Q: What does r2SCAN+rVV10 give for C10H6Br4Cl2HgN2 (space group P-4b2)?
A: The EFG tensor eigenvalue Vzz for Hg is -12.6 ×10²¹ V/m², the asymmetry parameter η of the Hg EFG tensor is 0.22, the absolute value of the nuclear quadrupole coupling constant of mercury is 118 MHz, the highest ν_NQR(Hg) is 59.4 MHz and the asymmetry parameter η of the N EFG tensor is 0.25.